Calculated properties

Calculations on a neutral native Tl interstitial in InTl<sub>2</sub>Fr [P2<sub>1</sub>/m] (32-site supercell, all Δμ = 0 relative to the elemental phases) with r2SCAN (remark: doubtful: it includes the strain energy of another functional's geometry) yield an E<sub>f</sub> of 1.48 eV.
Calculations on D019 Co<sub>3</sub>W [P6<sub>3</sub>/mmc] with r²SCAN+rVV10 yield a DOS near E<sub>F</sub> (about ±0.4 eV) of 0.598 states/eV per atom, a spin polarization near E<sub>F</sub> of -1.38 % and a largest local magnetic moment (spin contribution) of 0.746 μ_B.
Calculations on the (100) surface of Pb2Sn2S3Te [P-1] (20.7 Å film) with r²SCAN+rVV10 (remark: doubtful: the cells may differ in a second way, such as a distortion that only some of them made, so their differences needn't come from the stated change) yield a surface energy per unit area of 0.46 J/m².
With SCAN+rVV10, we obtain for C replacing Si in WHfSi [Pnma] (1 of 8 replaced) a DOS near E<sub>F</sub> (about ±0.4 eV) of 0.380 states/eV per atom.
With PBEsol, we obtain for a (100) film of GaIr<sub>2</sub>CaSi (thickness ≈ 8 Å, indices referred to the ordered cell, Eu substituted for the outermost Ca) a magnetization M of 0.69 μB per atom.
Calculations on Co<sub>4</sub>CaAs<sub>2</sub> (100) [P4<sub>2</sub>/mnm] (14.4 Å slab) with HISS (remark: doubtful: it includes the strain energy of another functional's geometry) yield a surface energy per unit area of 0.72 J/m².
Calculations on Bi<sub>3</sub>SbS<sub>8</sub> [Cm] with HSE06+D3 yield an energy of mixing ΔE<sub>mix</sub> (reference states: BiS<sub>2</sub> and SbS<sub>2</sub>, both in space group C2/m) of 3.692 meV atom⁻¹.
With PBEsol, we obtain for Ni<sub>3</sub>PdMn [Cm] a DOS near E<sub>F</sub> (about ±0.4 eV) of 1.659 states/eV per atom, a spin polarization near E<sub>F</sub> of -11.22 % and a largest local magnetic moment (spin contribution) of 1.197 μ_B.
Calculations on SrGeF (11-20) [R-3m] (6.1 Å slab) with WC (remark: doubtful) yield an electron work function of 2.63 eV.
Calculations on NiCuAl3 [R3m] with SevenNet-0 (machine-learned potential) yield an elastic stiffness constant C<sub>44</sub> of 32.75 GPa, a ν<sub>H</sub> of 0.387, a longitudinal acoustic velocity (polycrystalline average) of 5.621 km s⁻¹, a polycrystalline transverse sound velocity of 2.412 km s⁻¹ and a Debye temperature (elastic) of 337.5 K.
With PET-OMAD-S (machine-learned potential), we obtain for Al<sub>6</sub>CuLa<sub>2</sub>Si<sub>4</sub> [R-3m] an elastic stiffness constant C<sub>44</sub> of 46.64 GPa, a ν<sub>H</sub> of 0.280, a longitudinal acoustic velocity (polycrystalline average) of 5.683 km s⁻¹, a polycrystalline transverse sound velocity of 3.141 km s⁻¹ and a Debye temperature (elastic) of 385.1 K.
With r2SCAN, we obtain for Bi substituting for Mo in TaWMo2N4 [P-3m1] (1 in 8) a lattice constant a of 2.902 Å, a lattice parameter c of 11.64 Å, a mean dopant-site bond length (CN = 6) of 2.409 Å and a relative change in mean atomic volume of 4.105 %.